Calculated properties

α-cristobalite SiO₂(101) slab with single (Q3) silanols at a coverage of 4.9 nm⁻², surface O atom (bonded to Si, and to Ge of the adsorbate; 0.3 Å below the adsorbate-free surface's top heavy atom) beside the adsorbed product of the step O-GeCl3* + Sb(SiMe3)3 → O-GeCl2(Sb(SiMe3)2)* + SiMe3Cl (earlier: GeCl4 binds at O-H and loses Cl as HCl), coverage 0.61 × 10¹⁴ cm⁻² / r2SCAN+rVV10 (remark: the product may have lower forms) / bonded O–Si distance: 1.62 Å / O–Ge bond length to the adsorbate: 1.78 Å